crystal; case; method; remark; result
bare Cu(111); "reaction SiC4H11* → C4H9* + SiH* + H* at a full inhibitor layer of butylsilane (bound by SiH3(nBu) → SiC4H11* + ½ H2; 6.1 per nm²), 1.48 nm² cell"; transition-state theory on optB88-vdW//r2SCAN+rVV10; "r2SCAN+rVV10 missed its lab check on layers' densities and losses; a higher saddle may lie on the way; a surface atom is also pulled from its site; with estimated vibrations"; "Arrhenius E_a of the forward reaction at 250 °C 2.05 eV; base-10 logarithm of the forward rate constant in s⁻¹ at 250 °C -6.8; log10 of the forward turnover frequency in s⁻¹ at 250 °C, neglecting the reverse reaction -6.8"
aminated m-HfO2(001) with 3.8 bridging NH2/nm² and 3.8 bridging OH/nm²; "reaction N-H* + HfCl4 → N-HfCl3* + HCl at a full inhibitor layer of butanethiol (bound by BuSH + NH2* → C4H9S* + NH3; 3.8 per nm²), less one molecule per cell,, 1.06 nm² cell"; rev-vdW-DF2//r2SCAN+rVV10; "not checked against measurements; an unconfirmed saddle; the slab has a lower form"; "transition-state energy relative to the separated reactants 0.37 eV; E_TS − E_IS, with the adsorbed state as initial state (IS) 2.11 eV; increase in TS energy caused by the inhibitor, relative to the uninhibited surface, each at its best site 0.87 eV"
W(110) with a (2×1) overlayer of 0.5 ML O in threefold hollow sites; reaction MoCl5 → MoCl4* + Cl*, 1.13 nm² cell, gas at 10 Pa; transition-state theory on rev-vdW-DF2//r2SCAN+rVV10; "this method missed its lab check on sticking probabilities; an upper limit; no saddle was found"; log10 of the reaction probability at 250 °C 0.0
bare (0001) face of ruthenium; "dicobalt hexacarbonyl tert-butylacetylene adsorbed on a full inhibitor layer of aniline (bound by aniline → C6H6N* + ½ H2; 1.9 per nm²), less one molecule per cell,, 1.57 nm² cell, gas at 10 Pa"; transition-state theory on rev-vdW-DF2//r2SCAN+rVV10; "not checked against measurements; with estimated vibrations"; log10 of the equilibrium site occupancy (fraction of sites) by the intact molecule at 250 °C, neglecting reactions 0.0
clean (100)-oriented TiN surface; "reaction [C6H6N]* + Ru(chd)(CO)3 → [C6H6N]Ru(chd)(CO)2* + CO (Ru(chd)(CO)3 = tricarbonyl(1,3-cyclohexadiene)ruthenium) at a full inhibitor layer of aniline (bound by aniline → C6H6N* + ½ H2; 4.5 per nm²), 1.78 nm² cell, gas at 10 Pa"; transition-state theory on rev-vdW-DF2//r2SCAN+rVV10; "not checked against measurements; from a constrained structure, not a true saddle; with estimated vibrations"; log10 of the forward rate constant from the adsorbed state (s⁻¹) at 250 °C -36.8
amorphous SiO2 with 4.1 OH/nm²; "tricarbonyl(trimethylenemethane)ruthenium adsorbed on a full inhibitor layer of (dimethylamino)dimethyl(3,3,3-trifluoropropyl)silane (bound by SiMe2(C2H4CF3)(NMe2) + H* → SiC5H10F3* + C2H7N; 2.1 per nm²), less one molecule per cell,, 1.45 nm² cell"; transition-state theory on HSE06-D3(BJ)//r2SCAN+rVV10; "not checked against measurements; one patch of a glass that a learned potential made; the slab has a lower form; with estimated vibrations"; "Arrhenius activation energy of molecular desorption at 250 °C 0.63 eV; log10 of the rate constant for non-dissociative desorption in s⁻¹ at 150 °C 10.0; log10 of the rate constant for non-dissociative desorption in s⁻¹ at 250 °C 11.5; log10 of the rate constant for non-dissociative desorption in s⁻¹ at 350 °C 12.4"